First-principles data

Formula; Symmetry; Functional; Bulk modulus [GPa]
V2Cu2MgBaO8; P-3; GGA-PBEsol; 112